Within DFT-r2SCAN, P(i) migration in alpha-quartz silica (path: the lowest for long-range travel along one line, charge -1) (remark: a rival form or path lies close; not checked against measurements) is found to have a migration energy E_m at ΔV/V_0 = -1.5% (hydrostatic) of 1.290 eV, a migration energy E_m at ΔV/V_0 = +1.5% (hydrostatic) of 1.415 eV, a hopping barrier for (001) biaxial strain of -2% of 1.208 eV, a hopping barrier for (001) biaxial strain of +2% of 1.528 eV, a minimum hopping barrier among orientations at ε = -1% under uniaxial stress σ ∥ [100] of 1.331 eV and a minimum hopping barrier among orientations at ε = +1% under uniaxial stress σ ∥ [100] of 1.412 eV. Ge(i) migration in c-indium(III) oxide (path: the lowest for long-range travel, charge +4) was studied in DFT-r2SCAN (remark: depends on the cell's size; a rival form or path lies close; not checked against measurements), where its migration energy E_m at ΔV/V_0 = -1.5% (hydrostatic) equals 1.146 eV, its migration energy E_m at ΔV/V_0 = +1.5% (hydrostatic) equals 1.280 eV, its E_m at -2% biaxial (001) in-plane strain, most favourable orientation equals 0.905 eV, its E_m at +2% biaxial (001) in-plane strain, most favourable orientation equals 0.929 eV, its minimum hopping barrier among orientations at ε = -1% under uniaxial stress σ ∥ [110] equals 1.065 eV and its minimum hopping barrier among orientations at ε = +1% under uniaxial stress σ ∥ [110] equals 1.164 eV.